Relaxed structures from a DFT study of Be on Ga's site at the Ga core of the 30° Shockley partial in GaSb (F-43m)

They can include metastable forms and reference structures, such as a clean host or a free molecule. Learned potentials proposed many of the starting structures, and made any amorphous part.

The defect in the dipole's cell (BeGa287Sb288, charge +1), relaxed in r2SCAN:
576
Lattice="23.1983 -21.2788 1.0439 21.9976 21.2788 -0.9209 0 0 17.3492" pbc="T T T"
Sb 13.512 10.185 -0.389
Ga 16.038 11.058 -0.252
Ga 31.078 11.06 -0.313
Sb 18.602 6.641 -0.199
Sb 26.132 6.622 -0.165
Ga 21.114 7.513 -0.165
Ga 28.63 7.498 -0.219
Sb 21.083 10.17 -0.182
Sb 28.593 10.152 -0.229
Ga 23.59 11.047 -0.177
Sb 16.065 13.723 -0.222
Ga 18.586 14.6 -0.152
Ga 26.09 14.588 -0.171
Sb 23.712 3.085 -0.075
Ga 18.671 3.986 -0.124
Ga 26.21 3.967 -0.099
Sb 23.59 13.706 -0.14
Sb 26.118 17.246 -0.09
Sb 18.653 17.26 -0.06
Ga 21.174 18.155 -0.036
Ga 23.835 0.431 0.057
Ga 16.46 0.451 0.061
Sb 14.017 -0.48 0.151
Ga 14.036 -3.144 0.306
Ga 29.074 -3.091 0.271
Sb 31.692 -7.497 0.434
Sb 34.23 -3.868 0.44
Ga 11.61 -6.829 0.502
Ga 34.207 -6.551 0.536
Sb 11.626 -4.214 0.508
Sb 9.078 -7.585 0.637
Ga 6.606 -3.129 0.768
Ga 36.767 -2.981 0.925
Sb 6.647 -0.451 0.931
Ga 4.21 0.484 1.045
Sb 44.591 -0.456 1.181
Ga 42.111 0.444 1.251
Sb 4.563 3.125 1.303
Sb 36.823 -0.341 1.434
Ga 7.119 3.994 1.372
Sb 7.178 6.655 1.479
Ga 37.275 4.025 1.628
Sb 37.347 6.669 1.667
Ga 9.714 7.506 1.692
Sb 12.357 3.047 1.831
Ga 32.369 7.555 1.802
Sb 32.343 10.196 1.827
Ga 12.253 11.106 1.752
Sb 34.838 3.064 1.857
Sb 14.808 6.639 1.862
Sb 29.892 6.626 1.938
Sb 17.307 10.181 1.931
Ga 27.341 11.035 1.947
Sb 10.364 -0.674 2.004
Ga 14.864 3.979 1.95
Ga 29.968 3.967 2.01
Sb 22.373 6.627 2.013
Ga 17.326 7.52 1.955
Ga 24.877 7.502 2.004
Sb 24.841 10.158 1.989
Ga 19.822 11.056 1.983
Sb 19.835 13.717 2.021
Sb 27.33 13.688 1.979
Ga 22.346 14.598 2.038
Sb 19.942 3.094 2.069
Sb 27.474 3.086 2.071
Ga 22.446 3.971 2.08
Sb 22.398 17.257 2.129
Ga 24.905 18.153 2.105
Sb 25.139 -0.452 2.216
Sb 32.686 -0.358 2.17
Ga 20.098 0.443 2.245
Ga 27.636 0.43 2.175
Ga 22.758 -17.263 2.346
Sb 17.609 -0.447 2.291
Ga 12.732 0.44 2.264
Sb 20.258 -18.168 2.386
Sb 22.834 -14.607 2.435
Ga 25.344 -13.719 2.443
Ga 22.832 -6.64 2.443
Sb 22.773 -3.984 2.373
Ga 17.755 -3.103 2.398
Ga 25.278 -3.105 2.377
Ga 17.837 -13.721 2.5
Sb 17.851 -11.067 2.526
Sb 25.372 -11.06 2.476
Ga 20.349 -10.18 2.477
Ga 27.888 -10.175 2.521
Sb 20.33 -7.523 2.459
Sb 27.886 -7.515 2.495
Ga 15.314 -6.663 2.539
Sb 15.272 -4.007 2.484
Sb 30.376 -3.955 2.477
Ga 32.879 -2.989 2.528
Be 34.814 0.71 2.499
Ga 30.403 -6.617 2.576
Ga 10.336 -3.263 2.614
Sb 32.94 -11.092 2.685
Ga 12.85 -10.226 2.664
Sb 12.835 -7.582 2.694
Sb 35.472 -7.494 2.738
Ga 7.825 -6.716 2.824
Sb 7.84 -4.072 2.883
Ga 38.001 -6.639 2.974
Ga 8.108 0.456 2.992
Sb 38.056 -3.976 3.061
Ga 40.601 -3.123 3.157
Sb 3.046 -0.456 3.217
Ga 0.571 0.458 3.286
Sb 40.863 -0.467 3.396
Ga 38.381 0.386 3.501
Sb 8.429 3.072 3.527
Sb 38.534 3.079 3.739
Ga 36.11 7.55 3.85
Ga 10.996 3.889 3.923
Sb 10.992 6.579 3.893
Sb 13.513 10.185 3.949
Ga 33.659 4.135 3.975
Sb 33.597 6.748 3.976
Ga 13.512 7.506 4.004
Ga 31.096 11.049 4.021
Sb 18.596 6.634 4.14
Ga 28.641 7.511 4.11
Sb 28.599 10.165 4.105
Ga 16.033 11.069 4.086
Sb 16.051 13.738 4.116
Sb 16.149 3.093 4.162
Sb 31.224 3.081 4.165
Ga 18.665 3.976 4.217
Ga 26.213 3.966 4.232
Sb 26.143 6.624 4.169
Ga 21.108 7.51 4.174
Sb 21.083 10.169 4.154
Ga 23.591 11.049 4.16
Sb 23.601 13.71 4.195
Ga 18.575 14.602 4.191
Ga 26.105 14.594 4.165
Sb 26.155 17.256 4.243
Ga 31.325 0.395 4.31
Sb 23.717 3.088 4.259
Sb 18.633 17.262 4.29
Ga 21.151 18.155 4.309
Sb 28.837 -0.451 4.39
Sb 21.396 -0.447 4.399
Ga 16.292 0.447 4.43
Ga 23.885 0.436 4.376
Sb 23.994 -18.158 4.511
Ga 26.516 -17.256 4.523
Ga 21.512 -3.102 4.532
Sb 13.79 -0.475 4.545
Ga 19.009 -17.273 4.569
Sb 26.594 -14.6 4.616
Ga 21.58 -13.722 4.61
Sb 21.601 -11.064 4.643
Ga 24.107 -10.179 4.64
Sb 24.092 -7.522 4.621
Ga 19.077 -6.645 4.63
Ga 26.604 -6.645 4.648
Sb 19.019 -3.99 4.564
Sb 26.551 -3.989 4.568
Ga 14.009 -3.126 4.647
Ga 29.061 -3.095 4.607
Sb 19.083 -14.616 4.651
Ga 29.118 -13.718 4.68
Sb 29.157 -11.054 4.704
Ga 16.604 -10.186 4.705
Sb 16.584 -7.534 4.693
Sb 14.12 -11.093 4.799
Ga 31.682 -10.17 4.826
Sb 31.7 -7.494 4.769
Ga 11.547 -6.654 4.848
Sb 34.248 -3.869 4.761
Ga 34.217 -6.55 4.868
Sb 11.522 -3.982 4.86
Ga 34.876 0.696 4.869
Sb 9.072 -7.579 4.975
Ga 6.667 -3.143 5.099
Ga 36.817 -3.06 5.238
Sb 6.913 -0.475 5.208
Ga 4.413 0.456 5.335
Sb 44.497 -0.454 5.55
Ga 42.011 0.448 5.632
Sb 4.591 3.114 5.63
Sb 37.132 -0.445 5.681
Ga 7.134 3.986 5.691
Sb 7.189 6.65 5.803
Ga 37.318 4.047 5.911
Sb 37.361 6.686 5.998
Ga 9.721 7.506 6.022
Sb 34.873 3.127 6.067
Ga 12.253 11.106 6.089
Sb 12.319 3.029 6.188
Sb 14.795 6.623 6.205
Ga 32.365 7.558 6.177
Sb 32.343 10.198 6.183
Ga 14.845 3.955 6.295
Ga 29.953 3.978 6.305
Sb 22.376 6.627 6.348
Sb 29.885 6.634 6.276
Ga 17.316 7.511 6.292
Ga 24.88 7.501 6.336
Sb 17.303 10.174 6.263
Sb 24.84 10.157 6.325
Ga 19.821 11.049 6.319
Ga 27.34 11.03 6.286
Sb 27.324 13.682 6.323
Sb 32.811 -0.35 6.414
Sb 19.948 3.095 6.404
Sb 27.465 3.086 6.41
Ga 22.451 3.972 6.416
Sb 19.839 13.71 6.353
Ga 22.35 14.596 6.369
Ga 24.915 18.159 6.428
Ga 20.125 0.444 6.541
Ga 27.592 0.43 6.546
Sb 22.408 17.257 6.454
Sb 17.644 -0.452 6.561
Sb 25.107 -0.454 6.578
Sb 20.241 -18.166 6.727
Ga 22.747 -17.263 6.688
Sb 22.77 -3.985 6.715
Ga 17.757 -3.107 6.722
Ga 25.275 -3.107 6.717
Sb 22.826 -14.606 6.774
Ga 17.849 -13.71 6.831
Ga 25.336 -13.713 6.782
Sb 25.371 -11.055 6.813
Ga 20.352 -10.176 6.817
Sb 20.328 -7.521 6.803
Sb 27.89 -7.512 6.831
Ga 22.831 -6.641 6.784
Sb 15.276 -4.012 6.803
Sb 30.386 -3.951 6.806
Ga 32.895 -2.982 6.841
Ga 12.567 0.424 6.765
Sb 17.856 -11.058 6.866
Ga 27.888 -10.172 6.861
Ga 15.32 -6.667 6.863
Ga 30.409 -6.614 6.908
Sb 32.941 -11.093 7.02
Ga 12.851 -10.23 6.965
Sb 12.838 -7.587 6.959
Sb 35.468 -7.494 7.078
Ga 10.306 -3.259 7.139
Ga 7.819 -6.727 7.168
Ga 37.996 -6.641 7.329
Sb 7.816 -4.086 7.257
Sb 38.039 -3.977 7.433
Ga 40.579 -3.111 7.51
Sb 3.1 -0.449 7.477
Ga 7.936 0.482 7.497
Ga 0.622 0.459 7.561
Sb 10.288 -0.666 7.751
Sb 40.75 -0.447 7.797
Ga 38.25 0.475 7.926
Sb 8.39 3.094 7.884
Sb 38.5 3.136 8.082
Sb 10.981 6.586 8.235
Ga 36.109 7.557 8.184
Ga 10.974 3.9 8.272
Ga 33.661 3.988 8.276
Sb 33.629 6.649 8.305
Ga 13.506 7.507 8.342
Sb 13.513 10.185 8.285
Sb 28.593 10.153 8.445
Ga 16.038 11.058 8.422
Ga 31.079 11.058 8.359
Ga 31.422 0.462 8.536
Sb 16.168 3.09 8.498
Sb 31.187 3.11 8.485
Sb 18.602 6.642 8.476
Sb 26.132 6.622 8.509
Ga 21.114 7.513 8.51
Ga 28.63 7.499 8.452
Sb 21.083 10.171 8.493
Ga 23.59 11.047 8.498
Sb 16.065 13.723 8.45
Sb 23.589 13.706 8.534
Ga 18.586 14.599 8.522
Ga 26.09 14.588 8.504
Sb 23.712 3.086 8.599
Ga 18.672 3.986 8.551
Ga 26.209 3.967 8.571
Sb 26.118 17.246 8.584
Sb 18.654 17.26 8.613
Ga 21.175 18.156 8.639
Sb 21.344 -0.448 8.749
Sb 28.921 -0.445 8.691
Ga 23.837 0.431 8.728
Ga 16.461 0.451 8.736
Sb 24.006 -18.158 8.838
Ga 26.526 -17.26 8.847
Sb 14.017 -0.481 8.826
Ga 19.004 -17.271 8.913
Sb 26.599 -14.603 8.943
Sb 19.005 -3.986 8.904
Sb 26.559 -3.983 8.903
Ga 21.5 -3.102 8.87
Ga 29.073 -3.095 8.937
Sb 19.077 -14.612 8.99
Ga 21.577 -13.723 8.95
Ga 29.125 -13.73 9.01
Sb 21.604 -11.064 8.981
Sb 29.157 -11.063 9.038
Ga 16.594 -10.188 9.043
Ga 24.11 -10.178 8.979
Sb 16.567 -7.534 9.034
Sb 24.099 -7.52 8.958
Ga 19.063 -6.643 8.969
Ga 26.611 -6.64 8.983
Ga 14.036 -3.144 8.981
Sb 14.097 -11.071 9.137
Sb 31.692 -7.499 9.107
Sb 34.222 -3.872 9.099
Ga 31.681 -10.175 9.162
Ga 11.61 -6.83 9.176
Ga 34.209 -6.557 9.208
Sb 11.627 -4.215 9.182
Sb 9.079 -7.587 9.312
Ga 6.606 -3.13 9.443
Ga 36.765 -3.036 9.598
Sb 6.646 -0.451 9.606
Ga 4.208 0.484 9.719
Sb 44.591 -0.455 9.855
Ga 42.111 0.446 9.92
Sb 4.562 3.125 9.978
Ga 7.119 3.994 10.047
Sb 36.931 -0.393 10.087
Sb 7.177 6.655 10.153
Ga 37.315 4.045 10.295
Sb 37.354 6.686 10.339
Ga 9.714 7.505 10.366
Ga 12.253 11.102 10.427
Sb 12.357 3.047 10.506
Sb 34.829 3.21 10.502
Sb 14.808 6.639 10.537
Ga 32.368 7.554 10.473
Sb 32.343 10.195 10.501
Ga 14.864 3.979 10.625
Sb 29.892 6.628 10.612
Ga 17.325 7.521 10.63
Sb 17.306 10.182 10.606
Ga 27.342 11.034 10.622
Sb 10.363 -0.674 10.679
Sb 19.943 3.094 10.744
Sb 27.471 3.086 10.744
Ga 29.962 3.97 10.68
Sb 22.374 6.627 10.688
Ga 24.877 7.502 10.679
Sb 24.841 10.158 10.663
Ga 19.822 11.056 10.658
Sb 19.836 13.716 10.696
Sb 27.33 13.688 10.654
Ga 22.346 14.598 10.713
Sb 32.518 -0.439 10.807
Ga 27.633 0.431 10.846
Ga 22.447 3.971 10.756
Sb 22.399 17.258 10.804
Ga 24.905 18.154 10.78
Sb 25.137 -0.452 10.89
Ga 12.732 0.44 10.938
Ga 20.1 0.444 10.92
Ga 22.758 -17.264 11.02
Sb 22.773 -3.984 11.047
Sb 17.61 -0.447 10.965
Sb 20.257 -18.167 11.057
Sb 22.832 -14.609 11.108
Ga 25.342 -13.722 11.117
Sb 20.331 -7.522 11.134
Ga 22.833 -6.64 11.117
Ga 17.755 -3.103 11.073
Ga 25.278 -3.105 11.051
Ga 17.846 -13.712 11.173
Sb 17.854 -11.06 11.201
Sb 25.369 -11.063 11.15
Ga 20.352 -10.177 11.152
Ga 27.885 -10.183 11.195
Sb 27.879 -7.524 11.169
Ga 15.314 -6.663 11.213
Sb 15.273 -4.007 11.158
Sb 30.356 -3.978 11.152
Ga 32.867 -3.053 11.204
Ga 12.851 -10.227 11.339
Ga 30.395 -6.636 11.251
Ga 10.336 -3.264 11.288
Sb 32.939 -11.094 11.36
Sb 12.835 -7.583 11.369
Sb 35.473 -7.498 11.412
Ga 34.807 0.7 11.35
Ga 7.826 -6.718 11.498
Sb 7.84 -4.073 11.557
Ga 38.005 -6.651 11.653
Sb 38.059 -3.988 11.744
Ga 8.107 0.456 11.666
Ga 40.605 -3.127 11.833
Sb 3.044 -0.456 11.893
Ga 0.569 0.458 11.962
Sb 40.884 -0.472 12.077
Ga 38.411 0.389 12.192
Sb 8.428 3.072 12.201
Sb 38.536 3.08 12.414
Ga 36.115 7.549 12.529
Ga 10.996 3.888 12.597
Sb 10.992 6.579 12.568
Sb 13.513 10.185 12.624
Ga 33.635 4.16 12.67
Sb 33.593 6.768 12.659
Ga 13.512 7.505 12.679
Ga 31.097 11.046 12.698
Sb 16.149 3.093 12.837
Sb 31.214 3.084 12.84
Sb 18.596 6.634 12.815
Sb 26.144 6.623 12.845
Ga 21.108 7.51 12.848
Ga 28.641 7.51 12.788
Sb 21.083 10.169 12.829
Sb 28.599 10.163 12.781
Ga 23.592 11.049 12.835
Ga 16.034 11.067 12.763
Sb 16.053 13.735 12.797
Ga 26.106 14.594 12.84
Sb 23.718 3.088 12.935
Ga 18.665 3.976 12.892
Ga 26.214 3.966 12.91
Sb 23.601 13.71 12.869
Ga 18.577 14.6 12.867
Sb 26.155 17.256 12.917
Ga 31.289 0.402 12.997
Sb 18.635 17.26 12.967
Ga 21.152 18.154 12.984
Sb 28.813 -0.455 13.072
Sb 21.397 -0.447 13.075
Ga 16.292 0.447 13.104
Ga 23.887 0.435 13.054
Sb 23.993 -18.158 13.185
Ga 19.015 -17.274 13.244
Ga 26.515 -17.257 13.198
Sb 19.02 -3.99 13.239
Sb 26.547 -3.991 13.244
Ga 21.513 -3.102 13.207
Sb 13.79 -0.475 13.22
Sb 19.083 -14.616 13.326
Sb 26.593 -14.601 13.29
Ga 21.581 -13.723 13.285
Sb 21.6 -11.065 13.318
Ga 24.106 -10.181 13.315
Sb 24.091 -7.524 13.296
Ga 19.078 -6.645 13.305
Ga 26.602 -6.647 13.323
Ga 14.009 -3.126 13.321
Ga 29.058 -3.101 13.287
Ga 29.118 -13.72 13.355
Sb 29.156 -11.056 13.379
Ga 16.605 -10.185 13.38
Sb 16.584 -7.534 13.368
Sb 31.697 -7.498 13.445
Sb 34.244 -3.878 13.443
Sb 14.121 -11.093 13.475
Ga 31.682 -10.174 13.501
Ga 11.547 -6.655 13.522
Ga 34.218 -6.561 13.544
Sb 11.522 -3.983 13.535
Sb 9.072 -7.581 13.651
Ga 6.667 -3.143 13.773
Ga 36.813 -3.078 13.919
Sb 6.913 -0.476 13.883
Ga 34.894 0.694 13.864
Ga 4.414 0.456 14.01
Sb 44.499 -0.455 14.229
Ga 42.014 0.448 14.32
Sb 4.591 3.114 14.304
Sb 37.184 -0.466 14.383
Ga 7.134 3.986 14.365
Sb 7.189 6.65 14.478
Ga 37.342 4.045 14.601
Sb 37.364 6.686 14.679
Ga 9.721 7.506 14.697
Sb 34.871 3.19 14.771
Ga 12.253 11.106 14.765
Sb 12.319 3.029 14.863
Sb 14.795 6.623 14.879
Ga 32.363 7.558 14.869
Sb 17.304 10.173 14.94
Sb 32.342 10.198 14.863
Ga 14.845 3.955 14.97
Ga 29.957 3.973 14.997
Sb 22.376 6.627 15.022
Sb 29.885 6.63 14.954
Ga 17.316 7.51 14.967
Ga 24.88 7.501 15.011
Sb 24.84 10.157 14.999
Ga 19.821 11.049 14.994
Ga 27.341 11.03 14.961
Sb 19.84 13.71 15.029
Sb 27.325 13.682 14.998
Ga 22.35 14.596 15.044
Sb 32.746 -0.376 15.109
Sb 19.948 3.095 15.079
Sb 27.467 3.085 15.088
Ga 22.451 3.971 15.091
Sb 22.409 17.256 15.129
Ga 24.915 18.158 15.102
Sb 17.644 -0.452 15.236
Ga 20.125 0.444 15.216
Ga 27.593 0.43 15.24
Sb 25.107 -0.454 15.259
Sb 20.241 -18.165 15.406
Ga 22.747 -17.263 15.364
Sb 22.826 -14.607 15.449
Sb 22.77 -3.985 15.391
Ga 17.757 -3.107 15.396
Ga 25.274 -3.107 15.394
Ga 12.567 0.424 15.439
Ga 17.853 -13.71 15.508
Ga 25.336 -13.713 15.457
Sb 17.856 -11.058 15.542
Sb 25.37 -11.055 15.488
Ga 20.353 -10.176 15.493
Ga 27.888 -10.173 15.536
Sb 20.328 -7.521 15.478
Sb 27.889 -7.512 15.506
Ga 15.32 -6.668 15.538
Ga 22.83 -6.641 15.46
Sb 15.275 -4.012 15.478
Sb 30.381 -3.953 15.486
Ga 32.9 -3.013 15.535
Ga 12.851 -10.23 15.642
Sb 12.838 -7.587 15.634
Ga 30.408 -6.618 15.585
Sb 32.941 -11.094 15.696
Sb 35.468 -7.494 15.757
Ga 7.819 -6.727 15.842
Ga 10.306 -3.259 15.813
Sb 7.816 -4.086 15.931
Ga 37.995 -6.64 16.008
Sb 38.036 -3.975 16.121
Ga 40.577 -3.112 16.185
Sb 3.103 -0.449 16.152
Ga 0.625 0.459 16.238
Ga 7.936 0.482 16.172
Sb 10.288 -0.666 16.425
Sb 40.746 -0.449 16.481
Sb 8.39 3.094 16.558
Ga 38.24 0.458 16.675
Sb 38.502 3.126 16.776
Ga 10.974 3.9 16.947
Sb 10.981 6.586 16.91
Ga 36.108 7.556 16.866
Ga 33.68 3.977 17.034
Sb 33.632 6.64 16.991
Ga 13.506 7.507 17.017
Sb 16.168 3.09 17.172
Sb 31.197 3.1 17.169
Ga 31.448 0.451 17.303
Sb 21.342 -0.448 17.425
Sb 28.936 -0.443 17.377
Sb 24.006 -18.158 17.514
Ga 26.527 -17.259 17.522
Ga 21.499 -3.102 17.545
Ga 19.003 -17.273 17.593
Sb 26.599 -14.602 17.618
Ga 21.577 -13.723 17.627
Sb 24.1 -7.52 17.633
Ga 19.062 -6.643 17.644
Sb 19.004 -3.986 17.578
Sb 26.561 -3.981 17.579
Sb 19.077 -14.614 17.668
Ga 29.125 -13.729 17.685
Sb 21.604 -11.064 17.657
Sb 29.158 -11.062 17.714
Ga 16.593 -10.189 17.719
Ga 24.11 -10.178 17.655
Sb 16.567 -7.535 17.709
Ga 26.611 -6.638 17.66
Sb 14.097 -11.072 17.812
Ga 31.68 -10.174 17.837
